DFT results

[r²SCAN] amorphous InGaZnO4 of low density (4.75 g/cm³), Ga atom (with a share of the trapped electrons; neighbours O at 1.82, 1.91 and 2.03 Å; nearest metal Zn at 2.49 Å; 2.35 Å from the defect) at an O vacancy (charge 0; the missing O was bonded to 2 Ga and 1 Zn; nearest metals Ga at 2.1 Å, Ga at 2.4 Å, Zn at 2.6 Å, In at 3.6 Å and In at 3.6 Å) (remark: a learned potential made the glass): gain ΔNs in sphere-integrated s-state occupation, referenced to the same atom in the defect-free system = 0.09